DFT results

DFT (PBEsol) gives monoclinic ordered Zn0.75Cd0.25Se (Cm, No. 8) a formation enthalpy of -0.62 eV atom⁻¹.